Calculated properties

crystal & symmetry & system & functional & remark & top zone-centre optical mode [cm⁻¹] \\
\hline
Ag$_3$NbSeTe$_3$ & R3m, no. 160 & - & MACE-MPA-0+D3(BJ) (machine-learned potential) & without LO-TO splitting & 256 \\
Hg$_4$STe$_3$ & P3m1, no. 156 & - & PBEsol & without LO-TO splitting & 238 \\
La$_2$PdNiPb$_2$ & P$\bar{6}$m2, no. 187 & - & PET-OMat-S (machine-learned potential) & without LO-TO splitting & 153 \\
MnNi$_{14}$Sn & P4/mmm, no. 123 & - & PBEsol & without LO-TO splitting & 311 \\
Zr$_3$Ni$_3$Ge$_2$Si & P$\bar{6}$2m, no. 189 & - & PBEsol & without LO-TO splitting & 335 \\
rorisite (CaFCl) & - & biaxial ε$_∥$ = -2.4%, (001) plane & r²SCAN & without LO-TO splitting & 364 \\
YAuSi & P6$_3$/mmc, no. 194 & - & PET-OMat-S (machine-learned potential) & without LO-TO splitting & 307 \\
PdCoPt$_2$ & P4/mmm, no. 123 & - & EAM (force field) & without LO-TO splitting & 222 \\
Ca2RhO4 & I4/mmm & - & MACE-MPA-0 (machine-learned potential) & without LO-TO splitting & 675 \\
C$_2$H$_3$AuClN & P2$_1$/m, no. 11 & external pressure of 1 GPa & r2SCAN+D3(BJ) & without LO-TO splitting & 3123 \\
MgIrSn$_2$ & Cmcm, no. 63 & - & PET-OMat-S (machine-learned potential) & without LO-TO splitting & 217 \\
IrAl2BiO8 & Cmmm & - & SevenNet-l3i5 (machine-learned potential) & without LO-TO splitting & 733 \\